Simulation summary

We ran RPBE//r2SCAN+rVV10 on the removal of one surface atom as SrCl2(g) on tetragonal SrTiO$_3$(001) with TiO$_2$ termination, initially bare, after exchange of 7.4 O/nm², each for 2 Cl (cell area 1.21 nm²) (remark: not checked against measurements; a rebuilt layer, which a real surface needn't reach; an upper bound) and found that its E$_{rem}$, lowest value among the sites found, any ligands sourced from the surface is 1.51 eV.
We ran HSE06//r2SCAN+rVV10 on the removal of one surface atom as AlBr3(g) on initially clean amorphous Al$_2$O$_3$ with 5.4 O atoms per nm² each replaced by 2 Br (cell area 1.11 nm²) (remark: not checked against measurements; a rebuilt layer, which a real surface needn't reach; an upper bound; one patch of a glass that a learned potential made; the slab may be too thin) and found that its E$_{rem}$, lowest value among the sites found, any ligands sourced from the surface is 0.62 eV.
When the removal of one surface atom as WO2Br2(g) on initially bare monoclinic WO$_3$ (001) surface after exchanging 3.7 O nm⁻² for 2 Br apiece (cell area 1.08 nm²) is calculated with rev-vdW-DF2//r2SCAN+rVV10 (remark: not checked against measurements; an upper bound), the E$_{rem}$, lowest value among the sites found, any ligands sourced from the surface is 3.56 eV.
We ran r2SCAN+rVV10 on the removal of one surface atom as Au(g) on clean Au(111) slab (cell area 0.87 nm²) (remark: not checked against measurements; an upper bound) and found that its E$_{rem}$, lowest value among the sites found, any ligands sourced from the surface is 4.62 eV.
When the removal of one surface atom as GaF3(g) on HF-loaded (8.1 per nm²) GaN(10$\bar{1}$0) with one NH$_2$ bound to each top Ga and one H bound to each top N (cell area 0.99 nm²) is calculated with HSE06//r2SCAN+rVV10 (remark: not checked against measurements; an upper bound), the E$_{rem}$, lowest value among the sites found, any ligands sourced from the surface is 3.68 eV.
We ran r2SCAN+rVV10 on the removal of one surface atom as NO(g) on initially bare NbN(100), after replacing 5.2 N per nm² by O (0.78 nm² cell) (remark: not checked against measurements; an upper bound; the slab may be too thin) and found that its E$_{rem}$, lowest value among the sites found, any ligands sourced from the surface is 8.62 eV.
When the removal of one surface atom as IrO2(g) on Ir(100) surface carrying 3.4 adsorbed oxygen atoms per nm², with no termination before adsorption (cell area 1.18 nm²) is calculated with RPBE//r2SCAN+rVV10 (remark: not checked against measurements; an upper bound), the E$_{rem}$, lowest value among the sites found, any ligands sourced from the surface is 4.93 eV.
When the removal of one surface atom as H2O(g) on HCl-adsorbed Cu$_2$O(111) (surface density 4.8 HCl nm⁻², no preadsorbed species) (cell area 1.24 nm²) is calculated with HSE06//r2SCAN+rVV10 (remark: not checked against measurements; a rebuilt layer, which a real surface needn't reach; an upper bound), the E$_{rem}$, lowest value among the sites found, any ligands sourced from the surface is 0.58 eV.
When the removal of one surface atom as CoCl3(g) on CoSi$_2$(111) with Si–Co–Si trilayer termination and 16.4 Cl atoms nm⁻² adsorbed on the initially clean surface (cell area 1.10 nm²) is calculated with rev-vdW-DF2//r2SCAN+rVV10 (remark: not checked against measurements; a rebuilt layer, which a real surface needn't reach; an upper bound; r2SCAN+rVV10's magnetism here may be an artefact), the E$_{rem}$, lowest value among the sites found, any ligands sourced from the surface is 3.06 eV.
When the removal of one surface atom as CF4(g) on 4H-SiC(000$\bar{1}$) surface with every top C atom bearing one H, once 6.1 HF/nm² have been adsorbed (cell area 0.98 nm²) is calculated with r2SCAN+rVV10 (remark: not checked against measurements; a rebuilt layer, which a real surface needn't reach; an upper bound; on the hexagonally stacked one of this polytype's two terraces), the E$_{rem}$, lowest value among the sites found, any ligands sourced from the surface is 10.39 eV.
When the removal of one surface atom as GeH2(g) on H-passivated Ge(110) slab, one H per top Ge atom, with 1.5 H per square nanometre adsorbed on it (cell area 1.36 nm²) is calculated with HSE06//r2SCAN+rVV10 (remark: not checked against measurements; a rebuilt layer, which a real surface needn't reach; an upper bound), the E$_{rem}$, lowest value among the sites found, any ligands sourced from the surface is 3.89 eV.
We ran HSE06//r2SCAN+rVV10 on the removal of one surface atom as ZrF4(g) on restructured bare (001) surface of monoclinic ZrO$_2$ following exchange of 5.6 oxygen atoms per nm² for 2 F apiece (cell area 1.07 nm²) (remark: not checked against measurements; an upper bound) and found that its E$_{rem}$, lowest value among the sites found, any ligands sourced from the surface is 3.38 eV.
We ran r2SCAN+rVV10 on the removal of one surface atom as InCl3(g) on initially bare amorphous InGaZnO4, after replacing 7.7 O per nm² by 2 Cl each (1.16 nm² cell) (remark: not checked against measurements; a rebuilt layer, which a real surface needn't reach; an upper bound; one patch of a glass that a learned potential made) and found that its E$_{rem}$, lowest value among the sites found, any ligands sourced from the surface is 1.94 eV.
When the removal of one surface atom as Al(g) on Al(100) surface carrying 3.1 adsorbed nitrogen atoms per nm², with no termination before adsorption (cell area 1.27 nm²) is calculated with r2SCAN+rVV10 (remark: not checked against measurements; a rebuilt layer, which a real surface needn't reach; an upper bound), the E$_{rem}$, lowest value among the sites found, any ligands sourced from the surface is 4.38 eV.
When the removal of one surface atom as AlF3(g) on AlN(10$\bar{1}$0) bearing one F on each top Al and one H on each top N, with 4.3 × 10¹⁴ N cm⁻² replaced by 3 F each (cell area 0.93 nm²) is calculated with RPBE//r2SCAN+rVV10 (remark: not checked against measurements; a rebuilt layer, which a real surface needn't reach; an upper bound), the E$_{rem}$, lowest value among the sites found, any ligands sourced from the surface is 1.79 eV.
We ran r2SCAN+rVV10 on the removal of one surface atom as WO2F2(g) on W(110) precovered with 0.5 ML O in threefold hollow sites (2×1), with 10.6 F/nm² then adsorbed (cell area 1.13 nm²) (remark: not checked against measurements; a rebuilt layer, which a real surface needn't reach; an upper bound) and found that its E$_{rem}$, lowest value among the sites found, any ligands sourced from the surface is 3.41 eV.